Computed values

DFT (LDA) gives AlAsBBi (space group P3m1) (at the lattice parameters of BAlAsSb) a density of states within about 0.2 eV of the Fermi energy of 0.352 states/eV per atom and a mean carrier speed at the Fermi energy of 5.550 10⁵ m/s.

MACE-MPA-0 (machine-learned potential) predicts that EuO6PbTi2 (space group P4/mmm) has a VRH shear modulus G of 96.43 GPa, a Hill Young's modulus EH of 245.2 GPa, an elastic constant C11 of 305.9 GPa, an elastic constant C12 of 116.8 GPa, an elastic constant C13 of 114.2 GPa and an elastic constant C33 of 307.2 GPa.

DFT-PBE predicts that Cr2Re5W8 (space group P42/mnm) has a lattice parameter along the a axis of 9.632 Å and a unit-cell parameter c of 5.054 Å.

DFT (LDA) gives ordered AlP0.5As0.5 (space group P3m1) (+3% uniaxial deformation along [0001]) a lattice parameter along the a axis of 3.887 Å, a unit-cell parameter c of 19.73 Å, a mass density of 3.084 g/cm3, an avg. NN distance rNN of 2.400 Å, a minimum first-shell coordination distance d_min of P of 2.384 Å and a maximum distance from P to its first-shell neighbors of 2.393 Å.